Calculated properties

breakdown of CH3C(O)2CHC(CH3)O already adsorbed on platinum (111) into CH3C(CH)O* and CH3C(O)O* | r2SCAN+rVV10//rev-vdW-DF2 (remark: not checked against measurements) | reaction energy at infinite separation of the adsorbed species: -1.56 eV
SiO2(0001) (α-quartz) with a surface hydroxyl density of 9.7 nm⁻² in the form of geminal silanols, etch step (*O)SiF3 + HF(g) + NH3(g) → *OH + NH3(g) + SiF4(g) (HF breaking the last Si-O back bond, with NH3 as the proton's relay; once the site has reacted with 1 HF), cell area 1.44 nm² | ωB97M-V//r2SCAN+rVV10 (remark: not checked against measurements) | ΔEr from isolated reactants to desorbed products: -0.17 eV | ΔE from separated reactants to adsorbed products, prior to desorption: -1.31 eV | combined desorption energy of the two gas-phase products: 1.14 eV
the reaction Al(EtCp)Cl* → Al(EtCp)* + Cl* on Al/Ru-terminated RuAl(110) | r2SCAN+rVV10//rev-vdW-DF2 (remark: this method puts whole depositions too far uphill; an adsorbate's ring lies on the surface, and has nearly left its metal; the slab's lower magnetic state isn't used) | reaction energy at infinite separation of the adsorbed species: 0.23 eV
Al(CH3)2Cl* dissociation to Al(CH3)Cl* + CH3* on NiAl(100)-Al | r2SCAN+rVV10//rev-vdW-DF2 (remark: this method puts whole depositions too far uphill) | reaction energy at infinite separation of the adsorbed species: -0.40 eV
reaction TaH2(NH2)Cp2* → TaH(NH2)Cp2* + H* on N-terminated ε-TaN(10-11) | RPBE//rev-vdW-DF2 (remark: this method puts whole depositions too far uphill; an adsorbate's ring lies on the surface, and has nearly left its metal) | reaction energy at infinite separation of the adsorbed species: -0.18 eV
the reaction cyclo[C(CH)CCCHCH]* → cyclo[CCCCHCH]* + CH* on Al-terminated D023-ZrAl3(110) | r2SCAN+rVV10//rev-vdW-DF2 (remark: not checked against measurements) | reaction energy at infinite separation of the adsorbed species: 0.48 eV
Ge(001)-(2×1):Cl, reaction SiH3(g) + Cl* → SiH3Cl(g) (abstraction by a radical) at a surface Sn atom next to Ge, surface supercell of 2.56 nm² | RPBE//r2SCAN+rVV10 (remark: not checked against measurements) | reaction energy after desorption of the gaseous product, relative to the separated reactants: -1.45 eV | energy of the adsorbed products relative to the separated reactants, before desorption: -1.38 eV | energy required to desorb the gaseous product: -0.07 eV
the reaction (MeCp)* → cyclo[C(CH2)CHCHCHCH]* + H* on Ir(100) | rev-vdW-DF2 (remark: not checked against measurements) | reaction energy at infinite separation of the adsorbed species: -0.45 eV
hydroxylated α-Al2O3(0001), with 15.3 bridging OH per nm², reaction O-H* + AlHMe2 → O-AlMe2* + H2 (first ligand exchange), 1.37 nm² cell | rev-vdW-DF2//r2SCAN+rVV10 (remark: not checked against measurements; other bonds change too) | ΔE from infinitely separated reactants to infinitely separated products: -1.93 eV | reaction energy ΔEr before product desorption, referenced to the separated reactants: -2.02 eV | ΔE_des (gaseous product): 0.09 eV
reaction AlH(CH3)2* → Al(CH3)2* + H* on Al-terminated γ-TiAl(110) precovered with 4.4 N(CH3)2 per nm², A = 1.37 nm² | RPBE//rev-vdW-DF2 (remark: this method puts whole depositions too far uphill; the layer rearranges into a higher form than its reference, and a lower one may exist; an adsorbed state may be short-lived) | reaction energy at infinite separation of the adsorbed species: -1.12 eV
the reaction Zn(C2H5)2* + WCl5* → Zn(C2H5)2Cl* + WCl4* on W(110) | RPBE//rev-vdW-DF2 (remark: this method puts whole depositions too far uphill; a bond is so stretched that an adsorbate may be little more than its pieces) | reaction energy at infinite separation of the adsorbed species: 0.49 eV
HCOOH* → HCOO* + H* on Ru(0001) already carrying 5.9 × 10¹⁴ Cl adatoms/cm², A = 1.02 nm² | RPBE//rev-vdW-DF2 (remark: not checked against measurements) | reaction energy at infinite separation of the adsorbed species: -0.41 eV
elementary step SiH4* + I* → SiH3* + HI* on HfSi(210) with Si termination (b < c < a setting) | RPBE//rev-vdW-DF2 (remark: not checked against measurements) | reaction energy at infinite separation of the adsorbed species: 1.32 eV
CHC(ads) → CH(ads) + C(ads) on Rh(100) | RPBE//rev-vdW-DF2 (remark: not checked against measurements) | reaction energy at infinite separation of the adsorbed species: -0.74 eV
otherwise unpassivated Ge(001)-(2×1), reaction SiH2CH3* → SiH2* + CH3* (decomposition of an adsorbed fragment; the group's CH3 moves to a surface Ge atom that is two bonds from its site, and its Si atom bonds to a surface Ge atom that is two bonds from its site) at the two atoms of one dimer (Ge-SiH2CH3 and Ge-H), surface supercell of 2.56 nm² | HSE06-D3(BJ)//r2SCAN+rVV10 (remark: not checked against measurements; a state with two lone dangling bonds may have a lower, spin-polarized form; the reference surface relaxed to a lower form) | reaction energy: 0.41 eV
reaction Al(hfac)Cl* → Al(hfac)* + Cl* on Al/Cu-terminated θ-CuAl2(101), hfac: hexafluoroacetylacetonate | RPBE//rev-vdW-DF2 (remark: this method puts whole depositions too far uphill) | reaction energy at infinite separation of the adsorbed species: 0.29 eV
(110)-oriented CuCl surface, ligand transfer Cl* + Zn(C2H5)2 → C2H5* + ZnCl(C2H5), which hands C2H5 to a top Cu atom (originally bonded to 3 Cl), cell area 1.60 nm² | HSE06-D3(BJ)//r2SCAN+rVV10 (remark: not checked against measurements; other bonds change too; the product has a lower form; the whole slab distorted, so it may not be the real surface) | ΔEr from isolated reactants to desorbed products: 1.21 eV | E_des(product): 1.26 eV
AlI2(ads) → AlI(ads) + I(ads) on Al/Cu-terminated η2-CuAl(001) in the b < c < a axis setting | rev-vdW-DF2 (remark: this method puts whole depositions too far uphill) | reaction energy at infinite separation of the adsorbed species: -0.13 eV
dissociation of adsorbed HCOOH to adsorbed HCO and OH on the Mo(110) surface with (CH3)3CN preadsorbed at a coverage of 2.9 nm⁻², A = 1.75 nm² | RPBE//rev-vdW-DF2 (remark: not checked against measurements) | reaction energy at infinite separation of the adsorbed species: -1.42 eV
GaN(0001) with F at three quarters of a monolayer relative to the top Ga layer, ligand transfer F* + Hacac → acac* + HF, which hands acac to a top Ga atom (originally bonded to 3 N and 3 F), cell area 1.40 nm² | r2SCAN+rVV10 (remark: not checked against measurements; other bonds change too; the polar slab has an unscreened field) | reaction energy from the most strongly bound state found to the separated products: 1.56 eV
the reaction SiFI* → SiI* + F* on Si/Ti-terminated C54-TiSi2(131) (axes a < b < c) | rev-vdW-DF2 (remark: not checked against measurements) | reaction energy at infinite separation of the adsorbed species: -0.61 eV
amorphous SiBCN network in which 8% of the atoms are hydrogen (simulation cell Si28B24N54C8H10), reaction Si-N + CH3OH → Si-OCH3 + H-N of one molecule with one Si-N bond, one site selected for a low-lying transition state and product, d(Si–N) = 1.84 Å, ∠Si–N–Si = 108° and 129° involving this bond, attacked Si with 4 N neighbors, leaving N with 3 Si | r2SCAN+rVV10 (remark: this method missed its lab check on reaction energies; the glass is a bond-switching model; this glass's gap and easiest reactions may be those of defects) | ΔE_rxn (vs. free molecule + empty glass, negative = favourable): -2.26 eV
bare InP(110) surface, etch step *InCl + HCl(g) → *InCl-Cl + H (on 1 P), where Cl is shared with In (HCl splitting its H-Cl bond; once the site has reacted with 1 HCl), cell area 1.47 nm² | r2SCAN+rVV10 (remark: not checked against measurements; the product is barely a minimum) | product energy with respect to the separated reactants: -0.77 eV
non-crystalline MgSiO3, reaction Mg-O + NH3 → Mg-NH2 + H-O of one molecule with one Mg-O bond, one site picked for a low TS, d(Mg–O) = 1.91 Å, CN(attacked Mg) = 5 O, CN(leaving O) = 1 Si + 2 Mg, angles to the bond at O = 88°, 170° | r2SCAN on r2SCAN+rVV10 geometries (remark: the same calculation in r2SCAN+rVV10 missed its lab check on reaction energies; a learned potential made the glass; other bonds change too; the search is unsure in glasses with a metal; the attacked bond doesn't fully break) | ΔE_rxn (vs. free molecule + empty glass, negative = favourable): -0.02 eV